DFT results

a regular Al-Sn bond near the interface of amorphous Al2O3 on SnO(001), 0.7 Å into the SnO from interface 1, total charge 0, reaction: Al-Sn + HF → Al-F + H-Sn by RPBE (remark: one path at one site in one model; may include a change elsewhere in the stack; the end differs between HSE06 and r2SCAN; not checked against measurements) → energy of the final state relative to the neutral site alone and HF in the gas 0.71 eV